Calculations on Hg2Sn2Se3Te [Amm2] with DFT-LDA yield an electronic density of states near the Fermi level (within about 0.2 eV) of 0.370 states/eV per atom.